Simulation summary

Within DFT (r2SCAN), the recoil ejection of H from the surface of rearranged configuration of F- and NH-bearing amorphous Si<sub>3</sub>N<sub>4</sub> (outermost H atom with 1 H-N bond to the surface, recoil along the outward surface normal, 1.16 nm² cell, 0 K) (remark: a learned potential made the glass) is found to have a length of its H-N bond to the surface (before the kick) of 1.01 Å, a Bader charge of the kicked H (before the kick) of 0.48 e and a mean Bader charge of the N bonded to it (before the kick) of -1.98 e.